Crystal  Space group  Case  Theory  Remark  Result
CoCl₂(101̄4) + 1 CoCl₂ unit  -  reaction Co(CO)2* + 2 Cl* → CoCl2(CO)2(g) at the added Co atom (originally bonded to 4 Cl), in-plane supercell area: 1.49 nm2  rev-vdW-DF2//r2SCAN+rVV10  not checked against measurements; another spin state is close in energy  energy to desorb the etch product 1.55 eV
amorphous SiO₂ slab bearing 4.1 OH per square nanometer of surface  -  band of the bend of OH bonded to Si (the lower in wavenumber of 2 such; 2 modes per cell) at the reacting site before the step O-H* + O-HfBr3* → (O)2HfBr2* + HBr (earlier: HfBr4 binds at O-H and loses Br as HBr), slab model with a cell area of 1.5 nm²  DFT (PBEsol)  such values missed their lab check in r2SCAN+rVV10; one small patch, and a learned potential made the glass  intensity-weighted average harmonic wavenumber 862 1/cm
wurtzite ZnO  P63mc  Au on Zn's site, charge +1, Au relaxed off the site, no free-carrier scattering, averaged over directions  r2SCAN + T-matrix and Boltzmann transport  this method missed its lab check on dopants that give free carriers; the defect's scattering is probably a little low; sensitive to a small gap between the defect's levels  concentration of defects at which the phonon thermal conductivity at 300 K falls by 10% 7e+18 per cm³; concentration of defects at which the phonon thermal conductivity at 300 K falls by 50% 1.3e+20 per cm³
CoFe  No. 221  under (110)[001] shear, all other stress components relaxed  DFT (PBEsol)  -  interatomic distance of the most elongated Co-Fe neighbor pair at 0% applied shear strain 2.426 Å; interatomic distance of the most elongated Co-Fe neighbor pair at 1.4% applied shear strain 2.443 Å; interatomic distance of the most elongated Co-Fe neighbor pair at 3.5% applied shear strain 2.470 Å; interatomic distance of the most elongated Co-Fe neighbor pair at 7% applied shear strain 2.518 Å; interatomic distance of the most elongated Co-Fe neighbor pair at 10.5% applied shear strain 2.571 Å; interatomic distance of the most elongated Co-Fe neighbor pair at 14% applied shear strain 2.627 Å
the reaction CH4* → CH3* + H* on Si-terminated NbSi2(10-12) precovered with 7.8 CH3 per nm²  -  1.53 nm² cell  optB88-vdW//rev-vdW-DF2  the same calculation in rev-vdW-DF2 missed its lab check on clean surfaces' barriers; the surface itself rearranges; may include a further rebuilding of the surface  activation energy (Ea) relative to the adsorbed reactant state 1.29 eV; ETS relative to the gas-phase reactant 1.09 eV; transition-state energy relative to that on the clean surface, both referenced to the gas phase 0.09 eV
adsorbed CH₃CCH₂ on Hf/N-terminated HfN(100)  -  -  r2SCAN+rVV10//rev-vdW-DF2  the same calculation in rev-vdW-DF2 missed its lab check  ΔE_form (ref. CH₄(g) and H₂(g)) 2.52 eV
anatase TiO₂  -  Cu replacing Ti (Cu(Ti)), net spin moment: 3 μB for charge 0, 2 μB for charge -1  DD-r2SCAN + one-dimensional multiphonon theory with HSE06 coupling  the same atoms are lower as another defect; the host also self-traps holes; from an extrapolated curve; near or past the s-wave limit, so it only shows fast capture; such values missed their lab check badly, and real capture can be far faster  hole capture cross section by direct multiphonon emission at 300 K for the defect in charge state -1 3.2e-14 cm²
sapphire (Al₂O₃)  -  F replacing O paired with Y replacing Al (F(O)–Y(Al)), charge 0, spin 1/2, about C1 symmetry, nucleus: Al with 6 O at 1.77 to 2.00 Å, 3.6 Å from the atom with the most spin  PBEsol on HSE06 geometries  this charge is never the stable one; the isotropic part lacks core polarization  isotropic component of the aluminum-27 hyperfine interaction 39.5 MHz; b(²⁷Al) = (A∥ − A_iso)/2 1.30 MHz
GaP (F-43m) with Ge replacing 1.56% of the Ga atoms (3.9×10²⁰ cm⁻³)  -  neutral dopants in a periodic supercell, undoped r2SCAN lattice parameters, without SOC  LAK on r2SCAN geometries  not checked against measurements; its carriers are neither clearly free nor bound  L-valley energy relative to the conduction band minimum in the undoped host 0.229 eV; height of the zone-center valley above the bottom of the conduction band in the pure host 0.660 eV
the reaction NiCl2* → NiCl* + Cl* on Ni/Si-terminated NiSi(111) precovered with 7.8 Ni per nm²  -  1.16 nm² cell  rev-vdW-DF2  this method puts whole depositions too far uphill; it may split as it lands  ΔE of reaction with adsorbates at infinite separation -0.23 eV
one Cu adatom at the A step of Au(111), the step with a square microfacet  -  -  transition-state theory on r2SCAN+rVV10  this method missed its lab check on barriers  hopping rate per path for step descent at 25 °C 320000 s⁻¹; hopping rate per path for step descent at 100 °C 7.8e+06 s⁻¹; hopping rate per path for step descent at 250 °C 3e+08 s⁻¹; hopping rate per path for step descent at 400 °C 2.3e+09 s⁻¹
reaction IrCp(CO)2* → Ir(CO)2* + (Cp)* on Ir(211) precovered with 7.7 O per nm²  -  periodic surface cell of 1.82 square nanometres  r2SCAN+rVV10//rev-vdW-DF2  the same calculation in rev-vdW-DF2 missed its lab check on clean surfaces' barriers; the barrier may be too high, as the path starts above the reactants' lowest state; no saddle was found on the path; the clean surface's value is doubtful  change in peak energy of the proposed reaction pathway from the clean surface, both referenced to the gas phase 3.01 eV
*SiH₂F₂ → *SiHF₂ + *H on the Si/Ti-terminated Ti₅Si₃(0001) facet  -  -  RPBE//rev-vdW-DF2  the program warned about an electronic state  activation energy (Ea) relative to the adsorbed reactant state 0.88 eV; ETS relative to the gas-phase reactant -0.67 eV
α-AlF3(01-12) at its fivefold site  -  ligand transfer F* + BCl3 → Cl* + BFCl2, which hands Cl to a top Al atom (originally bonded to 5 F; already with 2 Cl in place of as many F), 1.92 nm² cell  r2SCAN+rVV10  other bonds change too; the ligand ends on another atom  ZPE correction to the reaction energy (separated reactants → separated products) 0.01 eV
polar orthorhombic (Pca21) HfO2 with Y on 6.25% of the cation sites and Ta on 6.25% of the cation sites  -  clamped to the polar phase's (001) plane at 0% biaxial strain, in its own lowest orientation, one quasi-random Hf28Y2Ta2O64 cell  r2SCAN+rVV10  not checked against measurements  relative energy (polar Pca2_1 film = 0) 0.0 meV per formula unit
interstitial H near the interface of amorphous Y2O3 on amorphous SiO2  -  1.3 Å into the amorphous SiO2 from interface 1, bonded to 1 O at charge +1, bonded to 1 Si at charge -1  hybrid DFT (HSE06)  one site in one model; one charge is only metastable; this method missed its lab check  trap energy ET − EV for the +1/0 transition, with respect to the a-Y₂O₃ valence band 5.56 eV; thermodynamic transition level (+1/0), energy below the conduction band minimum of amorphous Y₂O₃ -0.41 eV; trap energy ET − EV for the +1/0 transition, with respect to the a-SiO₂ valence band 6.98 eV; thermodynamic transition level (+1/0), energy below the conduction band minimum of amorphous SiO₂ 0.49 eV
BaTiO₃ in the perovskite structure with 6 Nd and 6 Al substituting for Ba and Ti, respectively, per 8 f.u.  -  single quasirandom atomic arrangement, relaxed to σij = 0  DFT (PBEsol)  not checked against measurements  total energy minus the combined energy of 0.25 BaTiO₃ and 0.75 NdAlO₃, each in the perovskite structure 149.3 meV per formula unit
amorphous-phase As₂Se₃  -  reaction Se-Se + H2O → Se-OH + H-Se of one molecule with one Se-Se bond, d(Se–Se) = 2.36 Å, site selected for a low-lying TS, attacked Se (1 Se + 1 As), leaving Se (1 Se + 1 As, at 99° to the bond)  r2SCAN+rVV10  a learned potential made the glass; a higher saddle may lie on the way  ZPE correction to the TS energy (relative to the gas-phase molecule and the empty glass) -0.06 eV
product-complex minimum on the gas-phase potential energy surface for the protolysis Rh(CH₃O)₂F₄ + CH₃OH → Rh(CH₃O)₃F₃ + HF  -  quartet state  ωB97X-D3(BJ)  -  entropy relative to the separated reactants at 298 K and 1 bar -159.1 J/(mol K); additional inter-reactant F–H bond distance 1.47 Å; Mayer bond order for the additional inter-reactant F-H bond 0.16; Hirshfeld partial charge summed over the first reactant's atoms -0.26 e; integrated spin density on the atoms of reactant 1 2.19
SiH₂Cl₂* → SiHCl₂* + H* over Si-terminated tetragonal WSi₂(112) in the presence of 9.6 CO per nm²  -  periodic surface cell of 1.24 square nanometres  rev-vdW-DF2  this method missed its lab check on clean surfaces' barriers; the surface itself rearranges; the layer rearranges into a lower form than its reference; the layer has a lower arrangement that the search missed; counts from the reactant's rearranged layer; the top may be too high, as its layer is in a higher form than the reactant's; the search may have missed a lower arrangement of the layer; may include a further rebuilding of the surface; the layer is metastable; only an estimate, as no saddle converged  activation energy (Ea) relative to the adsorbed reactant state 1.59 eV
aqueous [Hg(C5H7O2)(OH)]  -  linear, singlet, ligand bound by 1 C; ligand, in any protonation state: acetylacetonate  B3LYP-D4/C-PCM with no outer waters  -  highest harmonic vibrational frequency 3772 1/cm
bare monoclinic HfO2(-111)  -  ordered monolayer of the carboxylic acid C12H25NO2 (R-COOH → RCOO* + H*, R = 11-aminoundecyl, H* on a surface anion), 2.29 molecules per nm², 1 per cell  rev-vdW-DF2  not checked against measurements  grafting energy per molecule from the vapour onto the ungrafted surface (favourable when negative) -3.37 eV; areal reaction energy ΔE/A (uncoated surface and gas as reference, ΔE < 0 favorable) -7.7 eV/nm²
AlH₂* → AlH* + H* over the clean Al-terminated D023-ZrAl₃(110) surface  -  -  RPBE//rev-vdW-DF2  this method puts whole depositions too far uphill  ΔE of reaction with adsorbates at infinite separation 0.00 eV
HfZrO4  Pc  Al on Zr's site next to N on O's site, polar orthorhombic phase, Hf and Zr in alternate (001) planes, charge +1, spin 1/2, on the O site with 1 Hf and 2 Zr at a mean 2.11 Å, about C1 symmetry, nucleus: Zr with 7 O at 2.09 to 2.31 Å, 3.13 Å from the atom with the most spin  hybrid DFT (HSE06)  the isotropic part lacks core polarization  ⁹¹Zr anisotropic hyperfine coupling constant b (A∥ = a + 2b) -2.35 MHz